DFT results

With r2SCAN+rVV10, we obtain for BeInF5 (beryllium indium fluoride) in P-1 a formation enthalpy of -3.11 eV per atom.

Calculations on the (0001) facet of KW2P3 (potassium tungsten phosphide) in P63/mmc with DFT-PBE yield an electron work function of 1.92 eV.